When Al4Co2CuRu (I4/mmm) is calculated with DFT (PBEsol), the ΔE_f is -0.5 eV atom⁻¹.
We ran SevenNet-0 (machine-learned potential) on Mn2Mo (P63/mmc) and found that its ΔE_f is -0.1 eV atom⁻¹.
When IrSiTi (P-62m) is calculated with DFT (PBEsol), the ΔE_f is -1.0 eV atom⁻¹.
We ran DFT (r2SCAN) on AuCu5 (P-62m) and found that its ΔE_f is 0.0 eV atom⁻¹.
When F6K2Ru (P-3m1) is calculated with DFT (r2SCAN), the ΔE_f is -2.6 eV atom⁻¹.
When perovskite MgGeO3 (Pnma) is calculated with DFT (PBEsol), the ΔE_f is -2.2 eV atom⁻¹. As measured, MgGeO3 (phase not stated) has a formation enthalpy of -1208.3 kJ/mol (298 K).
We ran DFT (PBEsol) on Mn3Ru4Zn (R-3m) and found that its ΔE_f is 0.1 eV atom⁻¹.
We ran TM on 8H-ZnS (P63mc) (started as P63mc) and found that its ΔE_f is -0.8 eV atom⁻¹. In the lab, ZnS (sphalerite, F-43m) shows a formation enthalpy of -205.98 kJ/mol (298.15 K).
When Ge3S3Sc2Te3 (R3m) is calculated with r2SCAN+rVV10, the ΔE_f is -0.8 eV atom⁻¹.
When NbMoB2 (Amm2) is calculated with SCAN (remark: doubtful: it includes the strain energy of another functional's geometry), the ΔE_f is -0.6 eV atom⁻¹.
When AgAu3Cu3 (I4mm) is calculated with MS1 (remark: doubtful: it includes the strain energy of another functional's geometry), the ΔE_f is 0.0 eV atom⁻¹.
We ran SCAN+rVV10 on AlGa2PSb2 (Imm2) and found that its ΔE_f is -0.3 eV atom⁻¹.
When Mo5Ru (C2/m) is calculated with hybrid DFT (HSE06) (remark: doubtful: it includes the strain energy of another functional's geometry), the ΔE_f is 0.3 eV atom⁻¹.
We ran PET-OMat-S (machine-learned potential) on ZrTaCrC (P-6m2) and found that its ΔE_f is -0.1 eV atom⁻¹.
We ran AM05 on silver aluminium selenide (Amm2) (remark: doubtful: it includes the strain energy of another functional's geometry) and found that its ΔE_f is -0.4 eV atom⁻¹.
When Ag2BaSbSi (I4mm) is calculated with DFT (PBEsol), the ΔE_f is -0.4 eV atom⁻¹.
When Ag8Al3Ga3 (Pm) (Pm order with 42% unlike pairs) is calculated with rMS-RPBEl (remark: doubtful: it includes the strain energy of another functional's geometry), the ΔE_f is -0.1 eV atom⁻¹.
We ran DFT (r2SCAN) on CoMnNiV (Pmmm) (remark: doubtful: it relaxed to a cell whose proportions differ from the given one's by over 8%) and found that its ΔE_f is -0.2 eV atom⁻¹.
When IKO3 (P21/m) is calculated with DFT-LDA (remark: doubtful: it includes the strain energy of another functional's geometry), the ΔE_f is -1.1 eV atom⁻¹. Measurements on IKO3 (P21/m) find a formation enthalpy of -508.2 kJ/mol (monoclinic, 298 K).
When ordered Ta1.5Nb0.5Mo (I4/mmm) (I4/mmm ordering, 56% unlike pairs) is calculated with TM, the ΔE_f is -0.1 eV atom⁻¹.
When CoNiSi2Zr2 (R-3m) is calculated with r2SCAN+rVV10, the ΔE_f is -0.3 eV atom⁻¹.
When rock salt niobium monocarbide (Fm-3m) is calculated with DFT (r2SCAN), the ΔE_f is -0.7 eV atom⁻¹. When NbC (Fm-3m) is measured, the formation enthalpy is -33.2 kcal/mol (298 K).
When Cl6IRb (R-3m) is calculated with PET-MAD-S 1.6 (machine-learned potential), the ΔE_f is -0.8 eV atom⁻¹.
We ran PET-OMat-S (machine-learned potential) on PbSnCuSe3 (P21/m) and found that its ΔE_f is -0.4 eV atom⁻¹.